Simulation summary

## trigonal Ga₃SbAs₂ (space group P3m1, no. 156)
DFT-PBEsol results
polycrystalline shear modulus in the Voigt-Reuss-Hill approximation: 34.91 GPa
Young's modulus E in the Hill approximation: 87.98 GPa
C11: 110.2 GPa
C12: 40.72 GPa
C13: 30.56 GPa
C33: 126.5 GPa

## MgZnF4 (space group I41/amd)
rev-vdW-DF2 results
average electron effective mass: 0.47 mₑ

## monoclinic Ga₆S₇ (space group P2₁/m, no. 11)
DFT-PBEsol results
frequency of the lowest Γ-point optical mode (negative values denote imaginary frequencies): -70.51 cm⁻¹

## tetragonal Al₃PAs₂ (space group I-4m2, no. 119)
DFT-r2SCAN results
frequency of the lowest Γ-point optical mode (negative values denote imaginary frequencies): 100.9 cm⁻¹
one-third of the trace of the high-frequency dielectric tensor: 7.900
orientationally averaged refractive index in the long-wavelength limit: 2.811

## CaHf2O5 (space group Cmcm), -1.5% biaxial strain in the (001) plane
DFT-r2SCAN results
hole eff. mass (directional harmonic avg.): 1.875 mₑ
strain-induced change in total energy: 6.762 meV per atom
⟨σ_∥⟩ (tension positive): -4.838 GPa

## orthorhombic PtNiSi₂ (space group Pmc2₁, no. 26), uniaxially strained by +2% along [010]
DFT-PBE results
lattice constant a: 3.442 angstrom
cell length b: 5.972 angstrom
c: 5.393 angstrom
D_calc: 9.286 g/cm^3
average nearest-neighbor distance: 2.345 angstrom
d_min(Pt–first shell): 2.400 angstrom

## tetragonal Sr₂TiNbO₆ (space group I4/m, no. 87), (001)-plane biaxial strain: +3%
SevenNet-0 (machine-learned potential) results
mean atomic volume: 13.4 Å³ per atom

## tetragonal Co₂Cu (space group P4/mmm, no. 123)
MACE-MPA-0 (machine-learned potential) results
C11: 220.2 GPa
C12: -6.17 GPa
C13: 110.7 GPa
C33: 175.4 GPa
C44: 87.71 GPa

## tetragonal BaSrHf₂O₆ (space group P4/mmm, no. 123), uniaxially strained by +2.4% along [110]
HSE06@PBE results
calculated energy gap: 5.38 eV

## orthorhombic Zn₂SnO₄ (space group Pbam, no. 55)
MACE-MPA-0 (machine-learned potential) results
mean atomic volume: 12.1 Å³ per atom

## rhombohedral Cu₂AgAl₂ (space group R-3m, no. 166)
DFT-PBEsol results
ρ_0λ along c: 10.64 10⁻¹⁶ Ω m²

## monoclinic PtNi₃Ge₄ (space group Pm, no. 6)
DFT-PBE results
mean atomic volume: 14.6 Å³ per atom